First-principles data

1. Ba3As2P in P-62m: r2SCAN+rVV10 (remark: without LO-TO splitting) highest-frequency Γ mode without LO–TO splitting 416 cm⁻¹
2. Li2BaBe4O6 in P4/ncc: r²SCAN (remark: without LO-TO splitting) highest-frequency Γ mode without LO–TO splitting 961 cm⁻¹